With DFT-HSE06, we obtain for Si on the As site (9-fold site) in Ru6YAs4 (space group #187) (1 in 12) an electronic density of states near the Fermi level (within about 0.4 eV) of 0.358 states/eV per atom. With DFT-PBEsol, we obtain for ZnNi14Ta (space group #123) an electronic density of states near the Fermi level (within about 0.4 eV) of 1.339 states/eV per atom, a spin polarisation near the Fermi level of -40.23 % and a largest atomic spin magnetic moment of 0.723 μB. With DFT-r2SCAN, we obtain for Al3NiTi (space group #63) an electronic density of states near the Fermi level (within about 0.4 eV) of 0.632 states/eV per atom. With MS-PBEl, we obtain for Au substituting for Pd (next to 3 Cd and 6 La) in LaPdCd (space group P31m) (1 in 9) an electronic density of states near the Fermi level (within about 0.4 eV) of 0.699 states/eV per atom. Calculations on a neutral La-on-Ca antisite in BaCa2LaAg4 (space group R-3m) (32-atom cell) with DFT-PBEsol yield an electronic density of states near the Fermi level (within about 0.4 eV) of 0.720 states/eV per atom. Calculations on Ti on the Hf site in full-Heusler SnNi2Hf (1 in 8) with r2SCAN+SOC yield an electronic density of states near the Fermi level (within about 0.4 eV) of 0.505 states/eV per atom. With DFT-r2SCAN, we obtain for a neutral Te-site vacancy (4-fold site) in a sheet of MnTaTe2 (32-atom cell) an electronic density of states near the Fermi level (within about 0.4 eV) of 0.576 states/eV per atom, a spin polarisation near the Fermi level of -9.25 %, a total magnetization of the cell of 13.72 μB and a largest atomic spin magnetic moment of 3.019 μB. With DFT-HSE06, we obtain for Au on the vanadium site (site 1 of 3) in V5S8 (space group #12) (1 in 10) (remark: doubtful: the cell isn't fully relaxed) an electronic density of states near the Fermi level (within about 0.4 eV) of 0.116 states/eV per atom, a spin polarisation near the Fermi level of 49.16 %, a total magnetization of the cell of 14.33 μB and a largest atomic spin magnetic moment of 1.944 μB. With DFT-r2SCAN, we obtain for CoFe5Ge6 (space group #10) (remark: doubtful) an electronic density of states near the Fermi level (within about 0.4 eV) of 0.577 states/eV per atom, a spin polarisation near the Fermi level of -8.43 % and a largest atomic spin magnetic moment of 2.324 μB. With HISS, we obtain for neutral N in an interstitial position in BiSc5Te4 (space group #71) (30-atom cell) an electronic density of states near the Fermi level (within about 0.4 eV) of 0.456 states/eV per atom. Calculations on Al4PtIr3 (space group #47) with DFT-PBEsol yield an electronic density of states near the Fermi level (within about 0.4 eV) of 0.239 states/eV per atom. Calculations on N on the C site in AgNiCa2C (space group #123) (1 in 6) with DFT-HSE06 yield an electronic density of states near the Fermi level (within about 0.4 eV) of 0.314 states/eV per atom.